Ti2CO (P4/mmm) / rMS-RPBEl / formation energy: -1.64 eV/atom
ZnCdSe2 (P3m1), 3 + 3 superlattice / Stillinger-Weber (force field) / volume: 25.1 Å³/atom